Simulation summary

Formula & Space group & System & Theory & Remark & Result \\
\hline
Laves phase CsBi$_{2}$ & - & Sb incorporated on the Bi sublattice, 1 out of 16 & r²SCAN & doubtful & electronic density of states near the Fermi level (within about 0.4 eV) 0.329 states/eV per atom \\
IrPt3Ge2Si2 & Pm & As substituting for Ge (next to 2 Ge, 1 Ir and 5 Pt), 25% As & LDA & - & electronic density of states near the Fermi level (within about 0.4 eV) 0.306 states/eV per atom \\
Pd4Ni2Ge3 & Amm2 & - & LDA & doubtful: the k-mesh, or the interpolation on it, may be too coarse & electronic density of states near the Fermi level (within about 0.4 eV) 0.291 states/eV per atom \\
B1 niobium(IV) carbide & - & Sn incorporated on the Nb sublattice, dopant: Sn, 12.5% & PBE & - & electronic density of states near the Fermi level (within about 0.4 eV) 0.430 states/eV per atom \\
Pd$_{2}$In$_{3}$ & #164 & Zn incorporated on the In sublattice (11-fold site), 1 out of 18 & PBE & doubtful & electronic density of states near the Fermi level (within about 0.4 eV) 0.344 states/eV per atom \\
ordered WGe$_{0.25}$Si$_{1.75}$ & #38 & Ga incorporated on the Si sublattice (site 3 of 5), 1 out of 14 & PBEsol & - & electronic density of states near the Fermi level (within about 0.4 eV) 0.195 states/eV per atom \\
Zr$_{2}$AlN MAX phase & - & Hf incorporated on the Zr sublattice, dopant: Hf, 6.25% & PBEsol & - & electronic density of states near the Fermi level (within about 0.4 eV) 0.371 states/eV per atom \\
BaGa$_{2}$Au$_{3}$ & #164 & - & r²SCAN & - & electronic density of states near the Fermi level (within about 0.4 eV) 0.380 states/eV per atom \\
Ti$_{3}$V$_{2}$Ge$_{3}$ & #193 & Fe incorporated on the vanadium sublattice, 1 out of 8 & LAK & doubtful & electronic density of states near the Fermi level (within about 0.4 eV) 0.556 states/eV per atom; degree of spin polarisation around E$_{F}$ 2.17 %; total spin moment m$_{s}$ of the cell 4.179 Bohr magnetons; maximum site-projected spin moment 2.784 Bohr magnetons \\
Ge$_{3}$C & #156 & neutral Ge-on-C antisite (site 1 of 2), calculated in a cell of 32 atoms & PBE & - & electronic density of states near the Fermi level (within about 0.4 eV) 0.140 states/eV per atom \\
ZrN (zirconium mononitride) & #194 & P incorporated on the N sublattice, dopant: P, 5.56% & r²SCAN & - & electronic density of states near the Fermi level (within about 0.4 eV) 0.261 states/eV per atom \\
W9Ge6Si11Sb & Cm & - & PBE & - & electronic density of states near the Fermi level (within about 0.4 eV) 0.212 states/eV per atom \\
Ta2AsP & Imm2 & Hf substituting for Ta (next to 2 As and 4 P), 25% Hf & vdW-DF-C09 & doubtful & electronic density of states near the Fermi level (within about 0.4 eV) 0.418 states/eV per atom \\
TiMoAl$_{6}$ & #12 & - & PBEsol & - & electronic density of states near the Fermi level (within about 0.4 eV) 0.314 states/eV per atom \\
GeSb$_{2}$Te$_{4}$ (GST124) & #166 & neutral vacant Te site (next to 3 Ge and 3 Te), calculated in a cell of 28 atoms & LAK & - & electronic density of states near the Fermi level (within about 0.4 eV) 0.448 states/eV per atom \\
Hf$_{2}$Ti$_{2}$NbN$_{5}$ & #160 & Zr incorporated on the Hf sublattice (site 1 of 2), dopant: Zr, 16.7% & PBEsol & - & electronic density of states near the Fermi level (within about 0.4 eV) 0.370 states/eV per atom \\
Li$_{2}$PbIn & #123 & - & revPBE & - & electronic density of states near the Fermi level (within about 0.4 eV) 0.331 states/eV per atom \\
ordered TiSi$_{0.5}$Ge$_{0.5}$ & #12 & - & optB88-vdW & - & electronic density of states near the Fermi level (within about 0.4 eV) 0.627 states/eV per atom \\
ordered HfTe$_{0.5}$Se$_{1.5}$ & #164 & Nb incorporated on the Hf sublattice (next to 4 Se and 2 Te), dopant: Nb, 8.33% & rev-vdW-DF2 & doubtful & electronic density of states near the Fermi level (within about 0.4 eV) 0.211 states/eV per atom \\
β-MoB2 & R-3m & neutral B vacancy (site 1 of 2), 24-atom cell & PBEsol & - & electronic density of states near the Fermi level (within about 0.4 eV) 0.354 states/eV per atom \\
ordered Ti$_{0.5}$Zr$_{0.5}$N & #123 & neutral vacant N site (next to 2 Ti and 4 Zr), calculated in a cell of 32 atoms & r2SCAN+rVV10 & - & electronic density of states near the Fermi level (within about 0.4 eV) 0.430 states/eV per atom \\
W2MoCrC4 & Pmm2 & Re substituting for W (site 1 of 2), 12.5% Re & r²SCAN & - & electronic density of states near the Fermi level (within about 0.4 eV) 0.202 states/eV per atom \\
MnFePtNi & #25 & Co incorporated on the Pt sublattice, 1 out of 8 & PBE & doubtful & electronic density of states near the Fermi level (within about 0.4 eV) 0.985 states/eV per atom; degree of spin polarisation around E$_{F}$ -1.04 %; total spin moment m$_{s}$ of the cell 1.13 Bohr magnetons; maximum site-projected spin moment 3.443 Bohr magnetons \\
ordered Ba$_{0.5}$Ca$_{0.5}$Sb$_{2}$ & #6 & neutral vacant Sb site (site 3 of 4), calculated in a cell of 24 atoms & PBEsol & - & electronic density of states near the Fermi level (within about 0.4 eV) 0.309 states/eV per atom \\